{"formula": "BaCdO2", "sg": "P3121, #152", "xc": "MACE-MPA-0 (machine-learned potential)", "frequency of the lowest Γ-point optical mode (negative values denote imaginary frequencies) [1/cm]": 19.48}
{"formula": "InGa2AlSb4", "sg": "P-42m, #111", "case": "ε_biax = -1% in the (001) plane", "xc": "GGA-PBEsol", "frequency of the lowest Γ-point optical mode (negative values denote imaginary frequencies) [1/cm]": 39.11}
{"formula": "L12 AgCu3", "xc": "HSE06", "frequency of the lowest Γ-point optical mode (negative values denote imaginary frequencies) [1/cm]": 122.6}
{"formula": "CoAlSi", "sg": "P21/m, #11", "case": "external pressure of 6 GPa", "xc": "LDA", "frequency of the lowest Γ-point optical mode (negative values denote imaginary frequencies) [1/cm]": 189.0}
{"formula": "SnPS3", "sg": "R-3, #148", "case": "uniaxial [11-20] strain of -1%", "xc": "rVV10", "frequency of the lowest Γ-point optical mode (negative values denote imaginary frequencies) [1/cm]": 41.39}
{"formula": "NiAs-type SnCu", "xc": "PET-MAD-S 1.6 (machine-learned potential)", "frequency of the lowest Γ-point optical mode (negative values denote imaginary frequencies) [1/cm]": 100.8}
{"formula": "AuAl3P4", "sg": "P3m1, #156", "xc": "PET-OMat-S (machine-learned potential)", "frequency of the lowest Γ-point optical mode (negative values denote imaginary frequencies) [1/cm]": 51.38}
{"formula": "InGa4Al3As8", "sg": "R3m", "xc": "GGA-PBEsol", "frequency of the lowest Γ-point optical mode (negative values denote imaginary frequencies) [1/cm]": 28.94, "lattice thermal conductivity (κ_xx + κ_yy + κ_zz)/3 at room temperature [W/(m K)]": 17.67, "lattice thermal conductivity κ_⊥ (normal to c) at room temperature [W/(m K)]": 20.90, "c-axis κ_lat at room temperature [W/(m K)]": 11.21, "mean phonon thermal conductivity κ_ph at room temperature, excluding phonon-isotope scattering [W/(m K)]": 17.81}
{"formula": "Nb2BAs", "sg": "P63/mmc, #194", "xc": "HISS", "frequency of the lowest Γ-point optical mode (negative values denote imaginary frequencies) [1/cm]": 134.9}
{"formula": "K2Mg2PAs", "sg": "P4mm, #99", "xc": "GGA-PBEsol", "frequency of the lowest Γ-point optical mode (negative values denote imaginary frequencies) [1/cm]": 98.45, "one-third of the trace of the high-frequency dielectric tensor": 6.549, "lattice thermal conductivity (κ_xx + κ_yy + κ_zz)/3 at room temperature [W/(m K)]": 3.591, "lattice thermal conductivity κ_⊥ (normal to c) at room temperature [W/(m K)]": 4.592, "c-axis κ_lat at room temperature [W/(m K)]": 1.588, "mean phonon thermal conductivity κ_ph at room temperature, excluding phonon-isotope scattering [W/(m K)]": 3.639}
{"formula": "InScGe2O7", "sg": "C2", "xc": "SevenNet-0+D3(BJ) (machine-learned potential)", "frequency of the lowest Γ-point optical mode (negative values denote imaginary frequencies) [1/cm]": 50.57}
{"formula": "Hf2PdAl3", "sg": "R-3m, #166", "xc": "GGA-PBEsol", "frequency of the lowest Γ-point optical mode (negative values denote imaginary frequencies) [1/cm]": 107.3}